rev-vdW-DF2//r2SCAN+rVV10 predicts that the etch step (*Si)3Si(OCH3) + HF(g) → (*Si)2SiF(OCH3) + *SiH (HF breaking the Si-Si back bond) on Si(111) with a monolayer of H (one on each outermost Si atom) (periodic slab with a lateral area of 1.15 nm²) (remark: not checked against measurements) has an energy of adsorption before reaction (negative = favourable) of -0.44 eV and a ΔE (separated reactants → product) of -0.45 eV.

HSE06-D3(BJ)//r2SCAN+rVV10 gives the etch step (*Ge)2(*GeH)Ge• + CF3I(g) → (*Ge)2(*GeH)GeI + CF3(g) (the dangling bond taking I from CF3I) on hydrogen-passivated Ge(100)-2×1 surface with one hydrogen atom on each dimer atom (periodic slab with a lateral area of 1.28 nm²) (remark: not checked against measurements) an energy of adsorption before reaction (negative = favourable) of -0.51 eV, an E$_{rxn}$ (non-interacting products minus non-interacting reactants) of -0.56 eV, an energy of reaction from infinitely separated reactants to surface-bound products prior to desorption of -0.67 eV and a desorption energy of the gas-phase product of 0.11 eV.

r2SCAN+rVV10 gives the reaction O-Ge(OEt)3* + Te(SiMe3)2 → O-Ge(OEt)2(Te(SiMe3))* + SiMe3(OEt) (ligand swap with a co-reactant; following O-H* + Ge(OEt)4 → O-Ge(OEt)3* + EtOH; the grafted Ge is bonded to one O of the surface) on hydroxylated α-cristobalite SiO$_2$(101) (single silanols, 4.9 OH/nm²) (periodic cell with a 1.63 nm² cross section) (remark: not checked against measurements) a pre-reaction adsorption energy (negative = energetically favorable) of -0.69 eV, an E$_{rxn}$ (non-interacting reactants to non-interacting products) of -0.80 eV, a reaction energy at the best site found, after byproduct desorption and relative to the separated reactants of -0.93 eV, a net energy change for adsorption plus surface reaction, starting from separated reactants and excluding product desorption of -1.40 eV and a desorption energy E$_{des}$ of the gaseous product of 0.60 eV.